First-principles data

N_O at the (-111) twin boundary in monoclinic HfO2, substituting for O 3.1 Å from the boundary plane, charge state -1, 1 solute per 1.32 nm² by r²SCAN (remark: not checked against measurements; no finite-size charge correction; the two grains differ in potential) => energy change on moving the solute from a substitutional site in bulk HfO2 to the segregation site -0.09 eV